First-principles data

Within DFT (r2SCAN), ScHf4S8 in R-3m is found to have an interband ε2 (3 eV) of 10 and an interband ε2 (5 eV) of 5.3.
CaYPd4Ga2 in P-6m2, #187 was studied in DFT (r2SCAN), where its interband ε2 (0.5 eV) equals 114, its interband ε2 (0.75 eV) equals 39, its interband ε2 (1 eV) equals 16, its interband ε2 (1.25 eV) equals 9.2, its interband ε2 (1.5 eV) equals 7.8 and its interband ε2 (2 eV) equals 8.0.
Y6AgGa5 in Cmmm was studied in DFT (r2SCAN), where its interband ε2 (0.5 eV) equals 25, its interband ε2 (0.75 eV) equals 15, its interband ε2 (1 eV) equals 19, its interband ε2 (1.25 eV) equals 33, its interband ε2 (1.5 eV) equals 37 and its interband ε2 (2 eV) equals 25.
BaSc2Bi2S in P4/mmm, #123 was studied in r2SCAN+rVV10, where its interband ε2 (3 eV) equals 13 and its interband ε2 (5 eV) equals 6.1.
Ba3Pd4Sb4 in C2/m, #12 was studied in r2SCAN+rVV10, where its interband ε2 (3 eV) equals 7.9 and its interband ε2 (5 eV) equals 6.8.
ZrAgZn10 in Pmmm, #47 was studied in DFT (r2SCAN), where its interband ε2 (3 eV) equals 24 and its interband ε2 (5 eV) equals 5.6.
Within DFT (r2SCAN), Ca6Al2NF in Fm-3m, #225 is found to have an interband ε2 (3 eV) of 15 and an interband ε2 (5 eV) of 4.6.
Within DFT (r2SCAN), Zn2In2Sn in P2/m, #10 is found to have an interband ε2 (0.5 eV) of 95, an interband ε2 (0.75 eV) of 68, an interband ε2 (1 eV) of 67, an interband ε2 (1.25 eV) of 56, an interband ε2 (1.5 eV) of 38 and an interband ε2 (2 eV) of 19.
TiFeRhPt in I-4m2, #119 was studied in DFT (r2SCAN), where its interband ε2 (3 eV) equals 23 and its interband ε2 (5 eV) equals 8.2.
Within DFT (r2SCAN), Ca6ScS8 in Fm-3m is found to have an interband ε2 (0.5 eV) of 15, an interband ε2 (0.75 eV) of 2.0, an interband ε2 (1 eV) of 2.2, an interband ε2 (1.25 eV) of 1.8, an interband ε2 (1.5 eV) of 0.28 and an interband ε2 (2 eV) of 0.01.
BaSr3Zn8 in P3m1, #156 was studied in DFT (r2SCAN), where its interband ε2 (0.5 eV) equals 63, its interband ε2 (0.75 eV) equals 46, its interband ε2 (1 eV) equals 42, its interband ε2 (1.25 eV) equals 36, its interband ε2 (1.5 eV) equals 24 and its interband ε2 (2 eV) equals 21.
La2Pt2Ge in Immm, #71 was studied in DFT (r2SCAN), where its interband ε2 (3 eV) equals 12 and its interband ε2 (5 eV) equals 10.